r²SCAN+rVV10 gives wurtzite AlN with Mg on 8.33% of the cation sites and Hf on 8.33% of the cation sites ((0001) film at -1% biaxial strain, one quasi-random Al40Mg4Hf4N48 cell) (remark: not checked against measurements) a vL along c at constant D of 9.38 km/s.
r2SCAN meta-GGA predicts that wurtzite AlN with Ca on 12.5% of the cation sites and Sn on 12.5% of the cation sites (stress-free, one quasi-random Al36Ca6Sn6N48 cell) has a vL along c at constant D of 8.97 km/s.
DFT-LDA gives wurtzite-structure GaN containing 12.5 at.% zinc and 12.5 at.% silicon relative to total cations (zero stress, one Ga36Zn6Si6N48 special quasirandom structure (SQS)) (remark: not checked against measurements) a vL along c at constant D of 8.24 km/s.
HSE06 hybrid DFT predicts that wurtzite-structure AlN containing 8.33 at.% beryllium and 8.33 at.% hafnium relative to total cations (zero stress, one Al40Be4Hf4N48 special quasirandom structure (SQS)) has a vL along c at constant D of 8.87 km/s.